The reaction O-H* + Ru(cymene)(chd) → O-Ru(cymene)(chd·H)* (Ru(cymene)(chd) = (1,3-cyclohexadiene)(p-cymene)ruthenium) on amorphous Al₂O₃ surface bearing 7.2 OH groups per nm² (in-plane cell area 1.11 nm²) was studied in rev-vdW-DF2//r2SCAN+rVV10 (remark: not checked against measurements; one patch of a glass that a learned potential made; the slab has a lower form), where its ΔEr for forming the adsorbed products from the non-interacting reactants equals -0.38 eV. *BN(C(CH₃)(NCH₃))(CH₃) dissociation to *Me-amd + *B on Ru(10-15) (Me-amd: N,N'-dimethylacetamidinate) was studied in rev-vdW-DF2 (remark: not checked against measurements), where its reaction energy E_rxn, non-interacting separate adsorbates equals 0.06 eV. the SiCl* + H* → HCl* + Si* step on the Si-terminated (10-12) facet of TaSi₂ was studied in RPBE//rev-vdW-DF2 (remark: not checked against measurements), where its reaction energy E_rxn, non-interacting separate adsorbates equals 1.15 eV. the dissociation of adsorbed CHCCH into adsorbed CHCC and H on Mo(321) was studied in rev-vdW-DF2 (remark: not checked against measurements), where its reaction energy E_rxn, non-interacting separate adsorbates equals -0.49 eV.